DFT results

* Sr2SbI in R-3m: HSE06 calculated band gap 1.85 eV
* CoNi3Si4 in R3, +1% isotropic strain within the (11-20) plane: HSE06 calculated band gap 0.00 eV
* Sr4Ga6O12S in I-43m, (001) plane strained biaxially by +2.25%, remaining dimensions unchanged: HSE06 calculated band gap 3.52 eV
* Sb4Se3 in R-3m: MGGAC calculated band gap 0.00 eV